Relaxed structures from a DFT study of an N vacancy near the interface of Si3N4 on the polar faces of GaN

They can include metastable forms and reference structures, such as a clean host or a free molecule. Learned potentials proposed many of the starting structures, and made any amorphous part.

A periodic cell (Ga75H21N145Si50, charge +1), relaxed in r2SCAN:
291
Lattice="11.4786 0 0 -0.4415 11.4701 0 -0.2932 -0.2245 23.9293" pbc="T T T"
H 7.35 10.19 0.007
N 10.206 1.216 0.412
N 9.202 4.28 0.665
N 4.323 11.016 0.736
N 1.717 0.352 0.84
N 7.006 1.898 0.783
N 6.181 4.926 0.753
N 3.883 2.656 0.859
N 3.063 5.711 0.883
N 0.002 6.455 0.879
N 5.287 8.02 0.89
N 2.17 8.764 0.894
N 10.563 9.582 0.917
N 0.806 3.502 0.956
N 8.333 7.293 0.984
N 7.447 10.343 1.001
Ga 8.74 2.415 1.262
Ga 9.252 10.922 1.334
Ga 6.545 0.2 1.422
Ga 0.443 1.589 1.393
Ga 5.731 3.116 1.421
Ga 4.775 6.204 1.411
Ga 3.406 0.833 1.451
Ga 2.655 4.024 1.548
Ga 7.882 5.486 1.487
Ga 1.809 6.949 1.495
Ga 10.144 7.795 1.503
Ga 3.934 9.278 1.49
Ga 0.872 10.117 1.455
Ga 10.925 4.733 1.566
Ga 7.016 8.559 1.575
N 8.811 2.452 3.274
N 9.235 10.903 3.314
N 6.548 0.145 3.382
N 3.497 0.899 3.402
N 0.379 1.682 3.358
N 5.679 3.215 3.373
N 7.901 5.493 3.4
N 4.834 6.267 3.383
N 1.719 7.032 3.439
N 10.115 7.803 3.421
N 3.928 9.317 3.411
N 0.841 10.077 3.413
N 2.599 3.952 3.462
N 10.969 4.747 3.452
N 7.018 8.566 3.475
Ga 1.712 0.404 4.019
Ga 10.108 1.193 4.014
Ga 7.028 1.939 3.964
Ga 3.935 2.676 4.05
Ga 9.206 4.201 4.044
Ga 6.12 4.984 4.033
Ga 3.06 5.755 4.04
Ga 10.547 9.619 4.02
Ga 7.469 10.386 4.014
Ga 0.83 3.442 4.051
Ga -0.037 6.541 4.078
Ga 8.352 7.286 4.06
Ga 5.244 8.039 4.064
Ga 2.15 8.82 4.062
Ga 4.366 11.108 4.058
N 7.02 1.955 5.932
N 1.707 0.43 5.979
N 10.107 1.198 5.97
N 3.923 2.708 5.991
N 0.831 3.473 5.99
N 9.218 4.24 5.977
N 6.127 5.003 5.969
N 3.044 5.769 5.984
N -0.051 6.548 6.008
N 8.347 7.312 5.988
N 5.238 8.063 5.995
N 2.148 8.846 5.998
N 10.542 9.626 5.966
N 7.464 10.387 5.962
N 4.357 11.129 5.999
Ga 6.57 0.181 6.604
Ga 3.465 0.936 6.634
Ga 0.395 1.697 6.646
Ga 8.77 2.456 6.606
Ga 5.69 3.216 6.603
Ga 2.599 3.987 6.627
Ga 10.994 4.751 6.616
Ga 7.888 5.524 6.59
Ga 4.804 6.273 6.62
Ga 1.732 7.055 6.616
Ga 10.113 7.852 6.616
Ga 7.01 8.602 6.587
Ga 3.913 9.344 6.622
Ga 0.825 10.126 6.638
Ga 9.223 10.887 6.622
N 8.765 2.484 8.548
N 7.883 5.556 8.518
N 1.735 7.074 8.548
N 7.001 8.621 8.525
N 6.552 0.189 8.562
N 3.456 0.959 8.582
N 0.399 1.713 8.607
N 5.675 3.231 8.55
N 2.592 4.005 8.577
N 11.005 4.774 8.559
N 4.801 6.278 8.559
N 10.118 7.894 8.557
N 3.906 9.346 8.555
N 0.829 10.139 8.6
N 9.218 10.9 8.574
Ga 9.213 4.292 9.126
Ga -0.041 6.592 9.131
Ga 8.341 7.351 9.118
Ga 5.243 8.071 9.147
Ga 10.095 1.217 9.194
Ga 6.997 1.975 9.19
Ga 3.91 2.74 9.23
Ga 0.847 3.499 9.25
Ga 6.133 5.009 9.172
Ga 3.028 5.788 9.211
Ga 2.147 8.848 9.219
Ga 7.447 10.393 9.187
Ga 4.323 11.133 9.173
Ga 1.718 0.434 9.287
Ga 10.553 9.674 9.277
N 9.205 4.353 11.043
N -0.045 6.644 11.044
N 8.349 7.394 11.028
N 10.069 1.25 11.124
N 6.142 4.998 11.122
N 5.25 8.049 11.08
N 4.269 11.103 11.104
N 6.991 1.983 11.154
N 3.905 2.764 11.185
N 0.838 3.527 11.243
N 3.019 5.804 11.154
N 2.157 8.837 11.167
N 7.422 10.411 11.153
N 1.723 0.439 11.262
N 10.557 9.755 11.299
Ga 10.975 4.875 11.623
Ga 6.465 0.181 11.685
Ga 8.779 2.572 11.67
Ga 7.877 5.638 11.692
Ga 4.802 6.261 11.727
Ga 10.105 7.908 11.7
Ga 7 8.602 11.688
Ga 3.939 9.294 11.735
Ga 0.351 1.714 11.847
Ga 5.67 3.239 11.789
Ga 1.688 7.059 11.799
Ga 9.128 11.011 11.846
Ga 3.49 0.973 11.869
Ga 2.61 4.059 11.927
Ga 0.932 10.113 11.974
H 0.192 1.511 13.381
N 6.053 0.075 13.509
H 3.746 1.17 13.455
N 8.964 2.972 13.51
N 10.812 5.226 13.545
N 8.092 5.8 13.604
N 5.009 6.129 13.637
N 10.018 7.84 13.593
N 6.99 8.302 13.579
N 1.419 7.159 13.721
N 4.079 8.717 13.73
N 2.937 4.311 13.805
N 9.005 0.036 13.886
N 5.548 3.195 13.899
N 1.576 9.858 13.9
H -0.008 4.553 13.969
Si 9.17 4.594 14.015
H 6.519 3.442 14.128
Si 8.421 7.442 14.101
H 4.283 9.66 14.098
Si -0.202 6.854 14.224
Si 5.511 7.639 14.195
H 0.456 2.662 14.408
Si 4.523 4.69 14.397
Si 2.394 8.381 14.435
H 9.28 10.995 14.452
Si 6.93 11.261 14.535
Si 5.557 1.397 14.556
Si 8.819 1.748 14.672
N 0.533 3.413 15.102
N 7.234 1.437 15.232
Si 0.882 10.667 15.162
Si 2.139 3.942 15.252
N 1.491 0.871 15.461
N 10.661 10.66 15.64
N 9.225 4.343 15.678
N 8.499 7.927 15.79
N 6.563 10.254 15.817
N 4.629 0.535 15.902
N 10.067 1.833 15.885
N 3.3 2.795 15.887
N 5.743 7.69 15.92
N -0.397 6.781 15.97
Si 10.602 3.443 16.101
N 2.821 8.091 16.13
N 4.617 4.886 16.159
H 9.165 5.186 16.226
Si -0.121 0.817 16.251
Si 2.96 1.23 16.303
Si 7.091 8.713 16.334
N 1.881 5.282 16.378
H 7.183 5.496 16.802
Si 9.816 7.603 16.832
Si 4.386 7.978 16.849
N 1.327 10.123 16.77
Si 5.308 10.95 16.848
H 6.321 2.2 17.062
Si 4.404 3.393 17.058
Si 0.417 5.714 17.13
Si 3.336 5.44 17.236
Si -0.314 10.204 17.247
N 4.316 9.642 17.435
Si 2.575 9.316 17.46
N 11.001 4.151 17.582
N 5.587 2.419 17.741
N 10.405 8.876 17.897
N -0.109 0.322 17.969
N 2.491 1.442 17.957
N 9.349 6.415 17.976
N 7.288 9.046 17.997
N 6.913 0.245 18.116
Si 7.776 5.741 18.115
N 3.948 6.767 18.146
N 3.327 4.074 18.281
H 1.985 0.668 18.363
N 0.583 6.566 18.639
H 8.64 1.918 18.844
Si 9.795 3.805 18.838
Si 7.504 10.544 18.817
Si 2.461 2.807 19.021
N 8.096 4.287 18.983
Si 5.912 1.297 19.1
N 6.745 6.69 19.054
N 2.16 8.959 19.095
N 9.587 2.128 19.152
Si 10.433 6.455 19.33
Si 10.465 0.671 19.431
Si 6.638 8.325 19.41
Si 5.091 6.458 19.54
N 9.104 10.683 19.477
Si 2.015 7.229 19.563
Si 10.14 9.238 19.578
N 4.972 -0.011 19.875
N 0.972 2.902 20.05
N 10.4 4.889 20.058
N 3.584 2.376 20.239
N 5.415 4.854 20.161
N 9.674 7.714 20.227
N 5.088 8.108 20.158
N 6.794 9.866 20.238
N 6.288 2.455 20.35
Si 7.045 4.006 20.31
N 2.145 0.255 20.526
N 0.055 9.714 20.532
Si 1.789 9.992 20.47
Si 4.871 9.783 20.737
Si 3.763 0.751 20.771
Si 4.803 3.366 20.763
Si 0.039 4.067 20.946
N 11.03 0.801 21.205
Si 1.143 1.48 21.159
H -0.324 10.411 21.184
N 3.211 9.838 21.583
Si 9.45 7.706 21.94
Si 7.347 10.165 21.869
H 0.295 8.356 22.007
N 8.38 0.372 22.095
N 7.402 4.242 22.067
N 5.606 10.173 22.332
H 7.578 0.91 22.44
N 10.316 3.068 22.374
N 4.546 3.622 22.441
N 0.618 4.895 22.376
N 8.379 8.917 22.356
N 4.105 0.902 22.451
Si 9.865 1.196 22.489
H 5.582 6.077 22.55
N -0.351 7.793 22.532
N 1.728 2.304 22.593
N 9.481 6.002 22.599
Si 8.941 4.389 22.841
Si 5.842 4.673 22.931
Si 4.095 10.78 22.908
Si 3.491 2.369 23.067
Si -0.328 6.202 23.066
Si 0.524 3.366 23.209
H 5.035 7.85 23.799
H 1.894 8.533 23.803
H 10.299 9.286 23.829
H 8.007 7.143 23.898

A periodic cell (Ga75H21N145Si50, charge +1), relaxed in r2SCAN:
291
Lattice="11.4786 0 0 -0.4415 11.4701 0 -0.2932 -0.2245 23.9293" pbc="T T T"
H 7.266 10.224 0.033
N 10.156 1.15 0.491
N -0.003 6.56 0.635
N 9.198 4.337 0.744
N 6.993 1.916 0.798
N 3.839 2.674 0.847
N 6.151 4.938 0.764
N 2.153 8.8 0.836
N 10.529 9.573 0.808
N 4.285 11.049 0.772
N 1.677 0.382 0.869
N 0.753 3.476 0.926
N 3.042 5.72 0.862
N 5.253 8.031 0.884
N 8.296 7.306 0.964
N 7.405 10.348 1.024
Ga 8.735 2.435 1.291
Ga 6.521 0.224 1.448
Ga 0.384 1.6 1.432
Ga 5.696 3.126 1.42
Ga 4.746 6.211 1.407
Ga 1.775 6.977 1.392
Ga 10.116 7.792 1.407
Ga 0.832 10.124 1.403
Ga 9.22 10.905 1.356
Ga 3.369 0.862 1.468
Ga 2.58 4.032 1.497
Ga 10.949 4.806 1.493
Ga 7.854 5.511 1.494
Ga 3.905 9.294 1.488
Ga 6.982 8.562 1.576
N 8.789 2.463 3.294
N 9.209 10.896 3.321
N 6.524 0.161 3.4
N 3.466 0.915 3.411
N 0.348 1.692 3.384
N 5.65 3.226 3.372
N 2.566 3.966 3.428
N 10.962 4.789 3.394
N 7.87 5.511 3.405
N 4.806 6.279 3.376
N 1.688 7.05 3.366
N 10.097 7.811 3.351
N 3.901 9.33 3.406
N 0.807 10.086 3.371
N 6.989 8.575 3.475
Ga 1.681 0.408 4.015
Ga 10.077 1.195 4.023
Ga 7.002 1.959 3.974
Ga 3.899 2.7 4.041
Ga 0.802 3.468 4.03
Ga 9.2 4.228 4.016
Ga 6.093 4.997 4.031
Ga 3.021 5.771 4.001
Ga -0.056 6.567 4.044
Ga 8.338 7.301 4.04
Ga 2.117 8.826 4.03
Ga 10.524 9.614 4
Ga 7.441 10.391 4.019
Ga 5.216 8.047 4.061
Ga 4.337 11.122 4.059
N 6.997 1.969 5.939
N 10.521 9.63 5.949
N 1.683 0.436 5.976
N 10.082 1.204 5.975
N 3.896 2.724 5.985
N 0.805 3.489 5.975
N 9.206 4.254 5.957
N 6.105 5.013 5.968
N 3.015 5.783 5.957
N -0.072 6.562 5.981
N 8.333 7.325 5.972
N 5.216 8.074 5.993
N 2.122 8.855 5.973
N 7.443 10.396 5.965
N 4.335 11.141 5.999
Ga 6.55 0.192 6.604
Ga 3.441 0.95 6.629
Ga 0.372 1.713 6.637
Ga 8.751 2.474 6.602
Ga 5.664 3.227 6.603
Ga 2.572 4.004 6.615
Ga 10.973 4.768 6.606
Ga 7.873 5.535 6.576
Ga 4.775 6.281 6.608
Ga 1.707 7.066 6.602
Ga 10.095 7.86 6.608
Ga 6.993 8.607 6.581
Ga 3.887 9.354 6.612
Ga 0.801 10.132 6.629
Ga 9.205 10.892 6.62
N 8.748 2.496 8.549
N 7.869 5.563 8.509
N 1.71 7.081 8.539
N 6.99 8.626 8.521
N 3.886 9.356 8.549
N 6.539 0.198 8.562
N 3.439 0.971 8.578
N 0.38 1.731 8.601
N 5.656 3.237 8.552
N 2.571 4.015 8.57
N 10.986 4.786 8.554
N 4.778 6.283 8.551
N 10.101 7.902 8.55
N 0.807 10.147 8.591
N 9.205 10.909 8.574
Ga 9.197 4.301 9.131
Ga -0.064 6.6 9.136
Ga 8.33 7.354 9.119
Ga 5.228 8.078 9.13
Ga 10.079 1.229 9.196
Ga 6.983 1.983 9.193
Ga 3.889 2.752 9.231
Ga 6.119 5.017 9.162
Ga 3.005 5.796 9.205
Ga 2.124 8.857 9.207
Ga 7.434 10.4 9.182
Ga 4.309 11.145 9.168
Ga 1.698 0.447 9.274
Ga 0.827 3.514 9.253
Ga 10.534 9.677 9.278
N 8.346 7.39 11.032
N 10.059 1.262 11.132
N 9.191 4.356 11.053
N 6.132 5 11.114
N -0.074 6.647 11.053
N 5.245 8.052 11.063
N 7.42 10.416 11.148
N 4.267 11.115 11.101
N 1.704 0.454 11.242
N 6.983 1.986 11.162
N 3.887 2.777 11.191
N 2.995 5.813 11.155
N 2.133 8.845 11.157
N 0.826 3.546 11.254
N 10.538 9.754 11.303
Ga 6.464 0.178 11.695
Ga 8.769 2.581 11.691
Ga 10.953 4.884 11.652
Ga 7.865 5.639 11.705
Ga 4.787 6.262 11.701
Ga 10.089 7.912 11.737
Ga 7 8.605 11.673
Ga 3.926 9.301 11.696
Ga 5.658 3.242 11.782
Ga 1.657 7.068 11.793
Ga 3.471 0.975 11.867
Ga 0.344 1.729 11.852
Ga 2.599 4.071 11.946
Ga 9.122 11.02 11.85
Ga 0.909 10.135 11.955
H 3.691 1.133 13.438
H 0.208 1.548 13.393
N 6.11 0.07 13.533
N 8.953 2.981 13.541
N 10.785 5.229 13.585
N 8.066 5.797 13.623
N 5.001 6.133 13.607
N 9.993 7.839 13.643
N 6.992 8.314 13.564
N 1.378 7.177 13.716
N 4.055 8.738 13.668
N 2.947 4.331 13.844
N 9.042 0.04 13.896
N 5.573 3.192 13.911
N 1.522 9.9 13.873
H -0.027 4.56 14.001
H 4.265 9.677 14.044
H 6.549 3.457 14.103
Si 9.143 4.601 14.071
Si 8.393 7.435 14.137
Si 5.495 7.659 14.134
Si -0.225 6.853 14.283
Si 4.552 4.707 14.416
Si 2.351 8.432 14.371
H 0.474 2.715 14.465
H 9.334 11.011 14.462
Si 5.646 1.403 14.574
Si 6.986 11.216 14.566
Si 8.855 1.746 14.697
N 0.545 3.463 15.161
Si 0.844 10.683 15.167
N 7.282 1.404 15.284
Si 2.156 3.989 15.315
N 1.507 0.88 15.493
N 10.625 10.704 15.636
N 9.185 4.351 15.739
N 5.694 7.683 15.843
N 4.682 0.576 15.875
N 10.094 1.869 15.914
N 3.338 2.839 15.92
N 8.455 7.843 15.854
N 6.65 10.206 15.872
N 2.773 8.199 16.025
N -0.405 6.759 16.052
Si 10.598 3.491 16.159
N 4.686 4.92 16.18
Si -0.111 0.841 16.296
Si 3.008 1.254 16.276
H 9.004 5.131 16.356
Si 7.038 8.609 16.409
N 1.942 5.312 16.46
Si 4.331 8.047 16.711
N 1.237 10.103 16.78
Si 5.344 10.948 16.814
Si 9.767 7.534 16.915
H 6.384 2.162 17.065
Si 4.489 3.428 17.073
Si 0.471 5.739 17.219
Si -0.399 10.189 17.238
Si 3.425 5.499 17.297
N 4.287 9.696 17.317
Si 2.554 9.377 17.405
N 11.04 4.175 17.633
N 5.647 2.379 17.745
H 6.73 6.038 17.814
N 2.582 1.419 17.937
N 10.34 8.864 17.917
N -0.152 0.292 17.997
N 3.915 6.959 18.013
N 6.917 0.13 18.128
N 9.319 6.41 18.128
N 7.079 8.788 18.125
H 2.032 0.672 18.341
N 3.447 4.107 18.318
H 8.772 1.956 18.547
N 0.596 6.619 18.735
Si 7.813 5.903 18.796
Si 7.429 10.36 18.86
Si 2.596 2.784 18.996
Si 9.947 3.791 18.99
Si 5.942 1.224 19.07
N 9.59 2.103 19.14
N 2.378 9.107 19.114
N 8.274 4.305 19.23
Si 10.389 0.62 19.446
Si 10.491 6.415 19.415
Si 3.395 7.703 19.485
N 9.041 10.598 19.499
Si 10.162 9.211 19.62
Si 6.466 8.175 19.673
N 4.972 0.001 19.901
N 1.137 2.9 19.979
N 5.761 4.627 20.122
N 10.634 4.844 20.139
N 3.721 2.364 20.2
N 7.408 6.855 20.246
N 4.833 8.277 20.155
Si 1.604 6.469 20.268
N 6.705 9.808 20.311
N 6.386 2.325 20.353
N 9.865 7.709 20.363
N 2.138 0.302 20.479
Si 7.241 3.836 20.492
N 0.078 9.741 20.531
Si 1.797 10.053 20.468
Si 0.735 4.43 20.703
Si 3.749 0.769 20.788
Si 4.913 3.334 20.797
Si 4.855 9.921 20.779
Si 1.098 1.503 21.093
H -0.297 10.484 21.137
N 10.981 0.812 21.182
Si 8.634 7.328 21.511
H 0.376 8.087 21.533
N 3.162 9.903 21.626
N 0.704 7.135 21.697
Si 7.271 10.083 21.93
N 8.36 0.254 22.185
N 7.436 4.08 22.223
N 4.535 3.617 22.435
N 0.581 4.692 22.427
N 9.463 5.975 22.443
N 8.156 8.703 22.355
N 5.546 10.216 22.391
N 4.075 0.928 22.464
H 5.655 6.021 22.478
H 7.585 0.758 22.636
Si 9.808 1.16 22.554
N 1.657 2.235 22.57
N 10.113 2.907 22.586
Si -0.263 6.141 22.781
Si 8.993 4.291 22.908
Si 5.864 4.635 22.949
Si 4.033 10.812 22.955
Si 3.417 2.38 23.059
Si 0.336 3.213 23.152
H 1.908 8.568 23.744
H 10.154 9.328 23.718
H 5.007 7.862 23.794
H 7.962 7.219 23.882

A periodic cell (Ga75H21N145Si50, charge -1), relaxed in r2SCAN:
291
Lattice="11.4786 0 0 -0.4415 11.4701 0 -0.2932 -0.2245 23.9293" pbc="T T T"
H 7.254 10.241 0.035
N 10.163 1.143 0.491
N 0.01 6.556 0.649
N 6.138 4.951 0.65
N 6.995 1.915 0.819
N 9.219 4.341 0.753
N 2.152 8.795 0.845
N 10.525 9.564 0.814
N 4.286 11.041 0.773
N 1.676 0.365 0.878
N 3.821 2.644 0.871
N 0.757 3.47 0.931
N 3.037 5.715 0.88
N 5.247 8.035 0.882
N 8.295 7.304 0.955
N 7.401 10.348 1.027
Ga 8.737 2.441 1.261
Ga 5.7 3.176 1.321
Ga 4.774 6.179 1.339
Ga 9.216 10.904 1.342
Ga 6.514 0.229 1.437
Ga 0.391 1.592 1.422
Ga 7.808 5.494 1.424
Ga 1.782 6.971 1.397
Ga 10.113 7.777 1.395
Ga 0.827 10.116 1.402
Ga 3.365 0.846 1.471
Ga 2.584 4.022 1.49
Ga 10.956 4.804 1.493
Ga 3.906 9.288 1.484
Ga 6.979 8.556 1.56
N 8.792 2.461 3.287
N 5.648 3.231 3.336
N 10.094 7.804 3.348
N 9.208 10.892 3.32
N 6.521 0.156 3.401
N 3.465 0.904 3.423
N 0.347 1.688 3.386
N 2.564 3.961 3.432
N 10.966 4.786 3.401
N 7.865 5.506 3.371
N 4.808 6.276 3.355
N 1.687 7.049 3.377
N 3.899 9.325 3.409
N 0.803 10.076 3.38
N 6.989 8.572 3.468
Ga 6.994 1.967 3.932
Ga 1.678 0.403 4.005
Ga 10.074 1.194 4.01
Ga 3.91 2.699 4.015
Ga 0.803 3.463 4.023
Ga 9.192 4.229 3.988
Ga 6.091 4.992 3.998
Ga 3.031 5.768 3.976
Ga -0.057 6.563 4.038
Ga 8.332 7.287 4.014
Ga 5.215 8.035 4.042
Ga 2.117 8.822 4.027
Ga 10.518 9.606 3.991
Ga 7.439 10.388 4.005
Ga 4.338 11.117 4.054
N 6.994 1.968 5.921
N 9.202 4.253 5.944
N 3.016 5.78 5.948
N 10.517 9.626 5.948
N 1.68 0.432 5.976
N 10.079 1.201 5.972
N 3.897 2.721 5.975
N 0.804 3.486 5.975
N 6.104 5.01 5.953
N -0.074 6.56 5.982
N 8.33 7.32 5.96
N 5.215 8.07 5.984
N 2.122 8.852 5.977
N 7.441 10.392 5.96
N 4.334 11.136 6.001
Ga 6.55 0.194 6.589
Ga 3.441 0.948 6.617
Ga 0.369 1.71 6.628
Ga 8.745 2.473 6.583
Ga 5.664 3.225 6.585
Ga 2.574 4.001 6.6
Ga 10.969 4.764 6.594
Ga 7.869 5.531 6.56
Ga 4.776 6.275 6.592
Ga 1.708 7.06 6.593
Ga 10.089 7.855 6.598
Ga 6.991 8.603 6.567
Ga 3.888 9.349 6.606
Ga 0.799 10.127 6.621
Ga 9.202 10.889 6.611
N 8.745 2.494 8.539
N 5.654 3.235 8.542
N 10.983 4.783 8.547
N 7.866 5.561 8.5
N 4.777 6.28 8.542
N 1.709 7.078 8.535
N 10.098 7.898 8.546
N 6.988 8.624 8.514
N 3.885 9.353 8.546
N 6.537 0.197 8.555
N 3.437 0.969 8.573
N 0.376 1.728 8.596
N 2.57 4.013 8.563
N 0.803 10.143 8.588
N 9.202 10.906 8.57
Ga 9.195 4.299 9.123
Ga -0.067 6.597 9.131
Ga 8.326 7.35 9.112
Ga 5.227 8.074 9.124
Ga 10.075 1.227 9.188
Ga 6.98 1.982 9.186
Ga 3.888 2.75 9.226
Ga 0.827 3.513 9.246
Ga 6.116 5.013 9.156
Ga 3.004 5.793 9.201
Ga 2.123 8.853 9.204
Ga 7.429 10.399 9.178
Ga 4.308 11.144 9.163
Ga 1.695 0.444 9.265
Ga 10.53 9.674 9.276
N 9.19 4.356 11.045
N -0.076 6.645 11.048
N 8.343 7.388 11.026
N 10.054 1.26 11.125
N 6.13 4.998 11.11
N 2.992 5.812 11.15
N 5.242 8.049 11.057
N 7.414 10.416 11.147
N 4.265 11.114 11.098
N 1.697 0.449 11.229
N 6.98 1.986 11.156
N 3.884 2.775 11.186
N 0.824 3.544 11.248
N 2.131 8.844 11.153
N 10.534 9.751 11.302
Ga 6.459 0.181 11.702
Ga 8.766 2.581 11.686
Ga 10.951 4.881 11.653
Ga 7.862 5.638 11.705
Ga 4.784 6.26 11.704
Ga 10.086 7.908 11.739
Ga 6.997 8.602 11.673
Ga 3.924 9.299 11.698
Ga 0.342 1.726 11.846
Ga 5.653 3.24 11.788
Ga 1.654 7.066 11.797
Ga 3.462 0.973 11.865
Ga 9.117 11.019 11.856
Ga 2.597 4.072 11.957
Ga 0.908 10.133 11.96
H 3.641 1.114 13.431
H 0.211 1.54 13.384
N 6.11 0.088 13.54
N 8.959 2.98 13.531
N 10.788 5.227 13.584
N 8.068 5.794 13.62
N 5.001 6.134 13.605
N 9.99 7.835 13.642
N 6.991 8.309 13.558
N 1.37 7.184 13.713
N 4.054 8.741 13.662
N 2.938 4.334 13.84
N 9.044 0.037 13.892
N 5.572 3.195 13.909
N 1.522 9.905 13.868
H -0.026 4.558 14.009
H 4.263 9.676 14.048
H 6.545 3.469 14.102
Si 9.145 4.6 14.07
Si 8.39 7.434 14.144
Si 5.494 7.657 14.138
Si -0.227 6.853 14.293
Si 4.536 4.711 14.42
Si 2.347 8.434 14.375
H 0.475 2.71 14.48
H 9.338 11.013 14.464
Si 5.659 1.416 14.604
Si 6.987 11.224 14.575
Si 8.865 1.749 14.694
N 0.544 3.467 15.165
Si 0.852 10.688 15.17
N 7.298 1.414 15.285
Si 2.16 3.988 15.318
N 1.517 0.885 15.489
N 10.632 10.709 15.629
N 9.18 4.343 15.734
N 5.694 7.694 15.841
N 4.694 0.591 15.889
N 10.105 1.868 15.9
N 3.352 2.847 15.924
N 8.449 7.843 15.857
N 6.653 10.216 15.877
N 2.77 8.202 16.02
N -0.416 6.752 16.055
Si 10.597 3.49 16.169
N 4.68 4.93 16.176
Si -0.101 0.844 16.3
Si 3.014 1.268 16.289
H 8.982 5.111 16.363
Si 7.036 8.619 16.421
N 1.933 5.311 16.459
Si 4.328 8.054 16.711
N 1.239 10.103 16.778
Si 5.351 10.963 16.844
Si 9.758 7.528 16.929
H 6.409 2.208 17.124
Si 4.497 3.437 17.093
Si 0.465 5.729 17.231
Si -0.401 10.19 17.238
Si 3.416 5.504 17.299
N 4.286 9.701 17.304
Si 2.557 9.382 17.412
N 11.017 4.175 17.641
N 5.661 2.419 17.789
N 2.563 1.443 17.933
H 6.692 6.07 17.908
N 10.341 8.864 17.912
N -0.153 0.296 17.99
N 3.909 6.965 18.005
N 6.911 0.142 18.142
N 9.307 6.402 18.138
N 7.078 8.801 18.128
N 3.456 4.126 18.326
H 2.043 0.69 18.362
H 8.695 1.957 18.657
N 0.597 6.61 18.737
Si 7.805 5.926 18.861
Si 7.43 10.369 18.866
Si 2.621 2.796 19.012
Si 9.891 3.804 19.001
Si 5.959 1.24 19.143
N 9.582 2.109 19.134
N 2.38 9.102 19.11
N 8.209 4.305 19.244
Si 10.384 0.627 19.445
Si 10.494 6.417 19.424
Si 3.4 7.698 19.491
N 9.05 10.598 19.486
Si 10.177 9.207 19.628
Si 6.483 8.178 19.691
N 4.953 -0.035 19.886
N 1.161 2.905 19.989
N 10.62 4.84 20.141
N 4.841 8.28 20.142
N 3.771 2.331 20.16
Si 1.618 6.459 20.283
N 7.447 6.908 20.272
N 6.714 9.816 20.319
N 6.453 2.231 20.444
N 9.917 7.713 20.375
N 2.141 0.299 20.473
Si 7.186 3.801 20.534
N 0.088 9.757 20.523
Si 1.803 10.05 20.469
N 5.722 4.706 20.63
Si 0.732 4.432 20.702
Si 3.757 0.753 20.776
Si 4.859 9.919 20.773
Si 4.957 3.244 20.864
Si 1.106 1.502 21.094
H -0.283 10.519 21.108
N 10.987 0.816 21.171
Si 8.668 7.358 21.508
H 0.412 8.084 21.556
N 3.157 9.876 21.632
N 0.75 7.137 21.727
Si 7.286 10.096 21.935
N 8.377 0.257 22.167
N 7.497 4.084 22.246
H 7.562 0.844 22.37
N 0.588 4.686 22.432
N 8.209 8.744 22.359
N 5.549 10.208 22.393
N 4.053 0.904 22.462
Si 9.812 1.165 22.544
N 4.472 3.572 22.483
N 9.495 6.002 22.46
N 1.643 2.209 22.583
N 10.13 2.902 22.594
Si 5.825 4.747 22.636
H 5.674 6.229 22.631
Si -0.241 6.143 22.785
Si 9.018 4.302 22.91
Si 4.028 10.797 22.948
Si 3.402 2.36 23.077
Si 0.343 3.205 23.151
H 10.141 9.318 23.723
H 5.01 7.87 23.792
H 1.905 8.558 23.752
H 7.964 7.224 23.874
